First-principles data

Formula & Symmetry & System & experimental value & Functional & Remark & Result \\
\hline
CdAgBi & P6₃mc & - & - & r2SCAN meta-GGA & - & heat of formation 0.10 eV atom⁻¹ \\
ScAl₃N₄ & Amm2 & - & - & DFT (PBEsol) & - & lowest zone-center optical phonon frequency (negative if imaginary) 171.7 cm⁻¹; Tr(κ_L)/3 at 300 K 81.15 W/mK; orientation-averaged phonon thermal conductivity at 300 K for isotopically pure material 81.22 W/mK \\
YPt₅As & P4/mmm & - & - & MACE-MPA-0 (machine-learned potential) & - & polycrystalline shear modulus in the Voigt-Reuss-Hill approximation 53.42 GPa; Young's modulus E in the Hill approximation 146.0 GPa; C11 239.5 GPa; C12 168.0 GPa; C13 140.9 GPa; C33 258.2 GPa \\
Ti2IrAl3 & R-3m & - & - & r2SCAN meta-GGA & without LO-TO splitting & ω_max(Γ) 553 cm⁻¹ \\
IrPt₃Rh₄ & R3̄m & - & - & r2SCAN meta-GGA & - & heat of formation 0.01 eV atom⁻¹ \\
AgCuSn₂ & P4/mmm & - & - & HSE06 hybrid DFT & without LO-TO splitting & ω_max(Γ) 115 cm⁻¹ \\
Nb₂AlSb₃ & P4̄m2 & - & - & DFT (PBEsol) & - & C33 271.1 GPa; C44 80.14 GPa; direction-averaged Drude plasma frequency 1.903 eV; basal-plane Drude plasma energy ħω_p 1.941 eV; c-axis unscreened plasma energy 1.823 eV; orientationally averaged ρλ figure of merit 51.24 10⁻¹⁶ Ω m² \\
Ti₅Pd & Cmmm & +2% strain applied along the [100] axis & - & MACE-MPA-0 (machine-learned potential) & without LO-TO splitting & ω_max(Γ) 208 cm⁻¹ \\
Co₂NiMgN & P4/mmm & - & - & DFT (PBEsol) & - & volume 10.4 A^3/atom \\
CaB₂C₂ & Pnnm & - & - & AM05 & - & electronic density of states near the Fermi level (within about 0.2 eV) 0.072 states/eV per atom \\
TiRuPdPt & Pmmm & - & - & TPSS & - & electronic density of states near the Fermi level (within about 0.2 eV) 0.836 states/eV per atom; mean Fermi velocity ⟨v_F⟩ 3.603 10⁵ m/s \\
BaIrCl₆ & R3̄m & - & - & DFT (PBEsol) & - & heat of formation -1.29 eV atom⁻¹ \\
CaRh₃GaGe & P6̄m2 & - & - & HSE06 hybrid DFT & - & electronic density of states near the Fermi level (within about 0.2 eV) 0.401 states/eV per atom; polycrystalline shear modulus in the Voigt-Reuss-Hill approximation 73.68 GPa; Young's modulus E in the Hill approximation 189.0 GPa; C11 216.4 GPa; C12 71.38 GPa; C13 120.5 GPa \\
FePt₅ & Cmmm & - & - & PET-OMat-S (machine-learned potential) & - & lowest zone-center optical phonon frequency (negative if imaginary) 89.44 cm⁻¹ \\
ScTi2InC & P4/mmm & - & - & WC & - & electronic density of states near the Fermi level (within about 0.2 eV) 0.681 states/eV per atom \\
BaCu₃O₄ & Cmmm & +4.5% [001] uniaxial strain, lateral dimensions fixed & - & DFT-LDA & - & calculated band-gap energy 0.00 eV \\
LaMgZn₂Al₂ & P3̄m1 & - & - & GAM & doubtful: it relaxed to a cell whose proportions differ from the given one's by over 8% & volume 20.1 A^3/atom \\
Ba₂SSe & R3̄m & -0.8% strain applied along the [0001] axis & - & DFT (PBEsol) & - & volume 33.5 A^3/atom \\
Sc₃Ag₂Zn & P4/mmm & - & - & r2SCAN meta-GGA & - & lowest zone-center optical phonon frequency (negative if imaginary) 79.05 cm⁻¹ \\
KMgAuSe₂ & P2/c & - & - & r2SCAN+D3(BJ) & - & calculated band-gap energy 2.47 eV \\
VNi₆Bi & P4/mmm & (001) in-plane biaxial strain of -3% & - & HSE06 hybrid DFT & - & electronic density of states near the Fermi level (within about 0.2 eV) 0.469 states/eV per atom; E_strained − E_unstrained 18.21 meV/atom; avg. in-plane stress (+ = tension) -8.740 GPa \\
CaTaNO₂ & P4mm & - & - & DFT (PBEsol) & - & lowest zone-center optical phonon frequency (negative if imaginary) 116.4 cm⁻¹; direction-averaged optical dielectric constant 5.516; long-wavelength refractive index n_∞ averaged over polarisation directions 2.349 \\
AgB & P3̄m1 & at the lattice parameters of PtB & - & HSE06 hybrid DFT & - & electronic density of states near the Fermi level (within about 0.2 eV) 0.292 states/eV per atom; mean Fermi velocity ⟨v_F⟩ 8.476 10⁵ m/s \\
AuIn₂ & Fm3̄m & - & formation enthalpy -18 kcal/mol (298.15 K) & r2SCAN meta-GGA & - & heat of formation -0.31 eV atom⁻¹ \\